r2SCAN meta-GGA gives δ-TiH2 (space group Fm-3m) a density of states within about 0.2 eV of the Fermi level of 0.557 states/eV per atom and a mean Fermi velocity of 1.969 10⁵ m/s. GGA-PBEsol predicts that Mo2Al (space group I4/mmm) has a density of states within about 0.2 eV of the Fermi level of 0.807 states/eV per atom and a mean Fermi velocity of 3.363 10⁵ m/s. rev-vdW-DF2 gives W4SSe6Te (space group Cm) (-1.5% biaxial strain in the (100) plane) a volume of 20 Å³ per atom. PBE+D3(BJ) gives VMoSe4 (space group P-6m2) (on the lattice of NbMoSe4) a net magnetic moment of 0.1 μB per atom. TPSS predicts that La4Ti3O12 (space group R-3) (remark: doubtful) has a hole mass (harmonic mean over directions) of 1.318 m_e. DFT-LDA predicts that PtTe (space group R-3m) (+3% uniaxial strain along [1-100], other dimensions held) has a density of states within about 0.2 eV of the Fermi level of 0.496 states/eV per atom, a mean Fermi velocity of 7.544 10⁵ m/s, an energy relative to the unstrained cell of 9.233 meV/atom and a uniaxial stress, positive in tension of 4.235 GPa. GGA-PBEsol predicts that VAlO3 (space group Pnma) has a density of 4.744 g/cm³, a mean distance to the nearest neighbour of 1.902 Å, a lattice constant a of 5.154 Å, a lattice constant b of 6.900 Å, a lattice constant c of 4.957 Å and a shortest distance from V to another atom of 1.957 Å. GGA-PBEsol gives ScAlN2 (space group P3m1) (-2.4% uniaxial strain along [11-20]) a static dielectric constant of 12.